Computed values

According to transition-state theory on r2SCAN+rVV10, (cyclopentadienyl)trimethoxohafnium adsorbed on a full inhibitor layer of bis(dimethylamino)dimethylsilane (bound by SiMe2(NMe2)2 + H* → SiC4H12N* + C2H7N; 2.1 per nm²), less one molecule per cell, on a-SiO2 (4.1 OH/nm²) (supercell area 1.45 nm², p_gas = 10 Pa) (remark: not checked against measurements; one patch of a glass that a learned potential made; the reference layer relaxed to a lower form; the slab has a lower form; with estimated vibrations) has a base-10 logarithm of the equilibrium fractional coverage of the intact adsorbate at 250 °C, without reactions of -6.8.